{"compound": "delafossite LaCuO₂", "method": "r²SCAN", "mean linear thermal expansion (200 K) [ppm/K]": 2.5, "mean linear thermal expansion (300 K) [ppm/K]": 3.6, "mean linear thermal expansion (400 K) [ppm/K]": 4.1, "mean linear thermal expansion (500 K) [ppm/K]": 4.4, "mean linear thermal expansion (700 K) [ppm/K]": 4.7, "mean linear thermal expansion (1000 K) [ppm/K]": 4.9}